Computed values

| crystal | space group | case | functional | result |
|---|---|---|---|---|
| ScMoB2 | Amm2 | (010) surface, 6.5 Å film | MACE-MPA-0 (machine-learned potential) | surface energy γ 2.75 J/m^2 |
| LaNi2Si2 | P4/nmm | - | r2SCAN+rVV10 | density of electronic states g(E) within roughly 0.2 eV on either side of the Fermi level 0.602 states/eV per atom |